Crystal  Symmetry  Case  Theory  Remark  Result
tetragonal Cu2InRh  I-4m2, No. 119  -  r²SCAN  -  E_f -0.15 eV/atom
wakefieldite (O4VY)  -  Ce_Y defect, 1 of 6 replaced  r²SCAN  -  substitutional energy 0.55 eV
trigonal Al2InPSb2  P3m1, No. 156  -  PET-MAD-S 1.6 (machine-learned potential)  -  bulk modulus 55 GPa
tetragonal Ag3Al5  P4/mmm, No. 123  (110) facet, 4.0 Å thick film  r²SCAN  -  E_surf 1.11 J/m^2
monoclinic Al8AuPd7  Cm, No. 8  -  PET-OMat-S (machine-learned potential)  doubtful: the cell and its end members may not have kept one structure  ΔE_mix vs. Pnma AuAl and Pnma PdAl -3.670 meV/atom
cubic In7Ir3  Im-3m, No. 229  Ru_Ir defect, 1 of 12 replaced  BEEF-vdW  -  theoretical highest occupied to lowest unoccupied eigenvalue gap 0.000 eV
At2Br  -  atomically thin sheet  optB88-vdW  -  conduction band minimum below the vacuum level 5.32 eV
LiScAuAl  F-43m  (110) surface, 4.5 Å film  N12-SX  -  theoretical band-gap energy 0.21 eV
monoclinic Hf2S8SnTi  C2/m, No. 12  -  HISS  -  effective mass of electrons 0.54 mₑ
monoclinic Nb2O6Sr  C2/m, No. 12  N_O defect (site 1 of 3), 1 of 18 replaced  HSE  -  theoretical highest occupied to lowest unoccupied eigenvalue gap 2.158 eV; total spin moment per cell 1 Bohr magnetons; highest spin magnetic moment among all atomic sites 0.543 Bohr magnetons
trigonal Al5InSb6  P3m1, No. 156  Sn_In defect, 1 of 4 replaced  HSE  -  theoretical width of the largest electronic gap close to EF 0.830 eV; theoretical highest occupied to lowest unoccupied eigenvalue gap 0.000 eV
monoclinic ordered Sn0.25Ge0.75Se2  C2, No. 5  neutral V_Ge defect (site 2 of 2), supercell size: 36 atoms  HSE  -  theoretical width of the largest electronic gap close to EF 1.664 eV; theoretical highest occupied to lowest unoccupied eigenvalue gap 1.664 eV